Calculated properties

rev-vdW-DF2 run on bilayer of one GaSe-type InS layer on one polar α-In2Se3-type In2S3 layer, with 1×1 on 1×1 cells and the polar layer strained to fit, dipole of the polar layer oriented away from GaSe-type InS, placed on its sixfold side (remark: not checked against measurements) finished: perpendicular distance between facing atomic planes of neighbouring layers = 2.850 Å, out-of-plane electrostatic potential difference Δφ, vacuum above minus below = -1.322 V
LAK on r2SCAN geometries run on amorphous indium gallium zinc oxide with an atomic ratio of In:Ga:Zn = 2:1:1, In atom (bonded to 6 O; 3.27 Å from the defect) at interstitial H (charge +1; as a hydroxyl; nearest metals Zn at 2.5 Å, In at 2.5 Å, Ga at 2.7 Å, In at 2.7 Å and In at 2.9 Å) (remark: such values missed their lab check, which had only other elements; a learned potential made the glass; includes a lasting rearrangement of the glass) finished: C_Q(¹¹⁵In) = 121 MHz